First-principles data

the aqueous equilibrium [Hf(OH)4(H2O)2] + HCO3⁻ + H⁺ ⇌ [Hf(CO3)(OH)2(H2O)3] + H2O (ligand, in any protonation state: carbonate) was studied in ωB97M-V/SMD//B3LYP-D4 with no outer waters and a literature proton hydration energy (remark: not checked against measurements, and ωB97M-V/SMD's mean absolute error on binding constants is 8.1 log units), where its log_10 K (25 °C) equals 9.5 and its standard reaction Gibbs energy at 25 °C equals -54.2 kJ mol⁻¹.